Crystal; Symmetry; Case; Theory; Remark; Result
monoclinic Zr8O2N3; #12; -; DFT-r2SCAN; -; "shear modulus 109 GPa; Young's modulus 274 GPa"
monoclinic SrLaScZrO6; #7; V_O^× center; DFT-r2SCAN; -; change of the net moment by a vacancy 0.00 μB
tetragonal La2Sc2Si2B; #139; -; DFT-r2SCAN; -; volume 23.8 Å³ per atom
tetragonal KTl3Cr2V2F12(001); #115; -; DFT-r2SCAN; -; ionization energy 3.00 eV
trigonal Hf2Sb2N; #164; -; DFT-r2SCAN; -; "density 9.90 g/cm³; energy above competing phases 159 meV/atom; cohesive energy 5.41 eV/atom; states at Fermi level 0.42 per eV per atom"
cubic MgCuAs(100); #216; -; DFT-r2SCAN; -; work function 3.81 eV
Co2Al3; P-3m1; -; DFT-r2SCAN; the magnetic order is undecided; magnetic moment 0.21 μB per atom
cubic NiAu7; #225; -; DFT-r2SCAN; -; formation energy 0.07 eV per atom
orthorhombic La3Ge2Si(010); #63; -; DFT-r2SCAN; on (010), next to La and Si; "barrier to splitting adsorbed N2 in r2SCAN 0.38 eV; transition-state energy for splitting N2 in r2SCAN -0.71 eV; energy of N2's fragments side by side in r2SCAN -2.69 eV"
trigonal Li8Ti18N27; #162; H_i center; DFT-r2SCAN; -; "binding energy of one added H atom 1.72 eV; volume that one added H atom takes up 0.3 Å³; change of the cell's net moment with one H atom added 0.00 μB"
tetragonal CdZnSn2As4; #82; H_i center; the study of a defect (r2SCAN+rVV10, against HSE06's band edges); -; defect's formation energy in mid-gap, under the growth that favours it 1.32 eV
hexagonal HfAuIn; #186; -; DFT-r2SCAN; -; formation energy -0.42 eV per atom